PBE0-D3(BJ) predicts that the gas-phase reaction TaF3 → TaF2 + F has a Ta-F distance to the leaving ligand in the reactant of 1.828 Å, a total Wiberg-Mayer bond order to the leaving ligand of 0.94, a relaxed force constant of the bond that breaks of 520 N/m, a Bader charge on the leaving ligand in the reactant of -0.68 e and an electronic dissociation energy to unrelaxed fragments of 656 kJ/mol.
PBE0-D3(BJ) gives the gas-phase reaction Ta(NEt)F3 → Ta(NEt)F2 + F a Ta-F distance to the leaving ligand in the reactant of 1.872 Å, a total Wiberg-Mayer bond order to the leaving ligand of 0.78, a relaxed force constant of the bond that breaks of 447 N/m, a Bader charge on the leaving ligand in the reactant of -0.69 e and an electronic dissociation energy to unrelaxed fragments of 643 kJ/mol.